Calculated properties

Calculations on As on Si's site in La2SiO5 (P21/c) with r2SCAN with HSE06 band edges yield an emission FWHM at 300 K for hole capture in charge state -3 of 0.60 eV.

Calculations on zinc on the tin site in tetragonal Zn₂SnSiAs₄ (I4̄) with r2SCAN with HSE06 band edges (remark: further charges may be stable) yield a (0/−1) charge transition level above the VBM of 0.02 eV, a (0/−1) charge transition level below the CBM of 1.34 eV, a (−1/−2) charge transition level above the VBM of 0.10 eV and a (−1/−2) charge transition level below the CBM of 1.27 eV.

Calculations on a (0001)-oriented surface of trigonal SrPdWO₆ (P312) (outermost layer a half layer of Sr, subsurface 3 O, from the bulk band edges) with DFT-HSE06 yield an E_vac − E_CBM of 2.03 eV.

Calculations on an oxygen monovacancy in B-type scandium sesquioxide (Wyckoff site 4i, x = 0.03, y = 0, z = 0.66) with r2SCAN with HSE06 band edges (remark: further charges may be stable) yield a number of unpaired electrons in the +2 charge state of 0.00, a number of unpaired electrons in the +1 charge state of 1 and a number of unpaired electrons in the 0 charge state of 0.00.

Calculations on the (001) surface of NbNiP2 (Pnma) (ending in P over Ni) with DFT-r2SCAN yield a γ_surf of 1.47 J m⁻².

Calculations on the (111) surface of AuBe5-type ZrNi5 (F-43m) (ending in 3 Ni over Zr) with DFT-r2SCAN yield a WF of 4.83 eV.

With r2SCAN with HSE06 band edges, we obtain for a calcium dopant on an yttrium site in monoclinic yttrium cyanamide (C2/m) (remark: further charges may be stable) a zero-phonon line for electron capture in charge state 0 of 2.66 eV, a d_FC (electron capture, initial charge state 0) of 0.61 eV, an average vibrational quantum for electron capture by a centre of charge 0 of 52 meV, a lower limit of the Huang-Rhys parameter for electron capture at q = 0 of 11.6, a classical electron capture barrier for charge state 0 of 1.73 eV and an emission peak energy for radiative electron capture in charge state 0 of 2.05 eV.

Calculations on a tellurium monovacancy in orthorhombic BaLaAuTeSe₂ (Cmcm) with r2SCAN+rVV10 with HSE06 band edges (remark: further charges may be stable) yield a zero-phonon line for electron capture in charge state +2 of 1.30 eV, a d_FC (electron capture, initial charge state +2) of 0.54 eV, an average vibrational quantum for electron capture by a centre of charge +2 of 10 meV, a lower limit of the Huang-Rhys parameter for electron capture at q = +2 of 56.5, a classical electron capture barrier for charge state +2 of 0.26 eV and an emission peak energy for radiative electron capture in charge state +2 of 0.76 eV.

With PBE0, we obtain for the calcium–vacancy complex (Ca_Al–V_Al) in aluminium nitride (remark: Ca_Al–v_Al(+2) can rearrange into a lower defect; the host may rearrange around Ca_Al–v_Al(+2); Ca_Al–v_Al(+1) can rearrange into a lower defect; the host may rearrange around Ca_Al–v_Al(+1); Ca_Al–v_Al can rearrange into a lower defect) a (+2/+1) charge transition level above the VBM of 1.07 eV.

Calculations on a neutral scandium monovacancy in cubic scandium dodecaboride (Fm3̄m) (in the scandium-rich limit) with DFT-r2SCAN yield a formation energy of the unrelaxed defect of 5.87 eV and a change in net magnetic moment of 0.0 μB.

Calculations on a (101)-oriented surface of tetragonal Mn₁₃Si₃ (P4mm) (outermost layer Mn₇Si, subsurface Mn₆Si₂) with DFT-r2SCAN yield a WF of 4.58 eV.

With DFT-r2SCAN, we obtain for the (211) surface of Cu2ScO4 (I41/a) (ending in O over ScO, from the bulk band edges) an E_vac − E_CBM of 5.00 eV.